DFT results

monoclinic ZrO2, space group P21/c, with Ba on 3.12% and W on 3.12% of cation sites (cell and ions relaxed to zero stress, single Zr30BaWO64 SQS cell) was studied in HSE06 on r2SCAN+rVV10 geometries (remark: not checked against measurements), where its HOMO energy relative to the polar Pca2_1 phase, anion-aligned equals 0.06 eV and its conduction-band offset relative to the polar Pca21 phase (anion-aligned) equals -0.15 eV.